Computed values

ωB97M-V/C-PCM//B3LYP-D4 run on hydrolytic scission of the Si–O linkage of Si(NH2)(OH)2-OSiH3, a molecular model of silicon oxynitride, facilitated by NH3 in aqueous medium, 3 additional explicit water molecules, 1 M etchant, associative pathway, not the lowest path found (remark: this method missed its lab check) finished: free energy of activation ΔG_act (25 °C, max. rise from reactants or any prior minimum) = 65.9 kJ mol⁻¹
PBE0-D3(BJ)/SMD//B3LYP-D4 run on aqueous cleavage of the Zn-O bond of Zn(OH)(H2O)2-OZn(OH)(H2O)2 (a cluster model of an oxide of In, Ga, Zn or Sn, such as IGZO or ITO) by HF with H3O⁺, microsolvated by 3 additional H2O, c(preassociated etchant) = 1 mol/L, entering ligand first adds to the metal center (remark: this method missed its lab check; the metal has fewer neighbors than in many solids, so may react far more easily than its film; the metal may hold too few waters; ωB97M-V's barriers on metals are below measured ones; forms with a further bridge, which can be much lower, were left out) finished: free energy of activation ΔG_act (25 °C, max. rise from reactants or any prior minimum) = 37.4 kJ mol⁻¹, common logarithm of the transition-state theory (TST) rate per bond per second with 1 molar pre-associated etchant at 25 °C = 6.2
LC-ωPBE-D3(BJ)/SMD//B3LYP-D4 run on Si(NH2)3-NH2 + HF reaction in water (Si–N bond breaking, silicon nitride cluster model), no added explicit water, 1 mol L⁻¹ etchant, alternative associative mechanism to the lowest-lying path found (remark: this method missed its lab check; ωB97M-V's Si-N barriers are far below those from measured etch rates) finished: free energy of activation ΔG_act (25 °C, max. rise from reactants or any prior minimum) = 37.2 kJ mol⁻¹
ωB97M-V/C-PCM//B3LYP-D4 run on Si–Si cleavage step in silicon wet etching by aqueous HF with H3O⁺ (cluster model SiH2F-SiH3), with 3 extra water molecules treated explicitly, 1 mol L⁻¹ preassembled etchant, via an associative pathway (remark: this method missed its lab check) finished: free energy of activation ΔG_act (25 °C, max. rise from reactants or any prior minimum) = 146.5 kJ mol⁻¹, common logarithm of the transition-state theory (TST) rate per bond per second with 1 molar pre-associated etchant at 25 °C = -12.9
r²SCAN-D4/SMD//B3LYP-D4 run on water attack on cluster-modeled GeO2 (Ge(OH)3-OGe(OH)3) with Ge-O bond rupture in aqueous solution, 1 further explicit water, in pure water, an alternative to the lowest path found, associative path (remark: this method missed its lab check) finished: free energy of activation ΔG_act (25 °C, max. rise from reactants or any prior minimum) = 55.4 kJ mol⁻¹
ωB97M-V/C-PCM//B3LYP-D4 run on aqueous cleavage of the Sn-O bond of Sn(CH3)(OH)2-OSn(OH)2CH3 (a cluster model of a tin-oxo resist) by Cl⁻, plus 3 explicit H2O, etchant conc. 1 M, route beginning with attachment of the incoming group to the metal (remark: this method missed its lab check; the metal has fewer neighbors than in many solids, so may react far more easily than its film; the metal may hold too few waters; ωB97M-V's barriers on metals are below measured ones; forms with a further bridge, which can be much lower, were left out) finished: free energy of activation ΔG_act (25 °C, max. rise from reactants or any prior minimum) = 31.4 kJ mol⁻¹, log10(k_Eyring/s⁻¹) per bond at 25 °C with 1 mol/L etchant = 7.3
ωB97M-V/SMD//B3LYP-D4 run on Ti-O bond breaking by HF(aq) in TiO2 modeled as a Ti(OH)3-OTi(OH)3 cluster, +1 explicit H₂O, etchant 1 mol/L, metal coordinates the incoming group first (remark: this method missed its lab check; the metal has fewer neighbors than in many solids, so may react far more easily than its film; the metal may hold too few waters; ωB97M-V's barriers on metals are below measured ones; forms with a further bridge, which can be much lower, were left out) finished: free energy of activation ΔG_act (25 °C, max. rise from reactants or any prior minimum) = 59.4 kJ mol⁻¹, log10(k_Eyring/s⁻¹) per bond at 25 °C with 1 mol/L etchant = 2.4
r²SCAN-D4/SMD//B3LYP-D4 run on HF-induced splitting of Zr(OH)F2-OZr(OH)3 (ZrO2 model cluster) at its Zr–O bond with H3O⁺ as co-reactant under aqueous conditions, microsolvated by 3 additional H2O, c(preassociated etchant) = 1 mol/L, entering ligand first adds to the metal center (remark: this method missed its lab check; the metal has fewer neighbors than in many solids, so may react far more easily than its film; the metal may hold too few waters; ωB97M-V's barriers on metals are below measured ones; forms with a further bridge, which can be much lower, were left out) finished: free energy of activation ΔG_act (25 °C, max. rise from reactants or any prior minimum) = 52.8 kJ mol⁻¹, common logarithm of the transition-state theory (TST) rate per bond per second with 1 molar pre-associated etchant at 25 °C = 3.5
LC-ωPBE-D3(BJ)/SMD//B3LYP-D4 run on rupture of the Si–N linkage of Si(NH2)2(OH)-N(SiH3)2, a molecular model of silicon nitride, by HF together with HCl in aqueous medium, 3 extra explicit H2O, [preassociated etchant] = 1 M, associative alternative to the lowest-energy path found (remark: this method missed its lab check; ωB97M-V's Si-N barriers are far below those from measured etch rates) finished: free energy of activation ΔG_act (25 °C, max. rise from reactants or any prior minimum) = 54.5 kJ mol⁻¹
ωB97M-V/SMD//B3LYP-D4 run on the aqueous cleavage of the Si-B bond of SiH2(OH)-BH3⁻ (a cluster model of boron-doped silicon) by HF with H3O⁺, 3 further explicit waters, etchant at 1 mol/L, its parts already together, direct path with no adduct (remark: this method missed its lab check) finished: free energy of activation ΔG_act (25 °C, max. rise from reactants or any prior minimum) = 65.2 kJ mol⁻¹, common logarithm of the transition-state theory (TST) rate per bond per second with 1 molar pre-associated etchant at 25 °C = 1.4
PBE0-D3(BJ)/SMD//B3LYP-D4 run on aqueous oxidation of the Si-H bond of Si(OSiH3)(SiH3)2-H (a cluster model of silicon's native oxide) by peracetic acid with HF, nonconcerted oxidation, 3 additional explicit H₂O, 1 M preformed etchant complex (remark: this method missed its lab check) finished: free energy of activation ΔG_act (25 °C, max. rise from reactants or any prior minimum) = 93.5 kJ mol⁻¹, common logarithm of the transition-state theory (TST) rate per bond per second with 1 molar pre-associated etchant at 25 °C = -3.6
ωB97M-V/SMD//B3LYP-D4 run on breaking of the silicon-silicon bond in SiH(SiH3)2-SiH3 (a molecular model of silicon) by the HF2⁻ ion in water, etchant 1 mol dm⁻³, 1 additional explicit solvent water, associative mechanism (remark: this method missed its lab check; rough, as its top isn't a saddle; with so few waters the barrier may be far off) finished: free energy of activation ΔG_act (25 °C, max. rise from reactants or any prior minimum) = 115.5 kJ mol⁻¹, log10(k_Eyring/s⁻¹) per bond at 25 °C with 1 mol/L etchant = -7.5, log_10 of the per-bond second-order Eyring rate constant (M⁻¹ s⁻¹) at 25 °C in the dilute limit = -7.5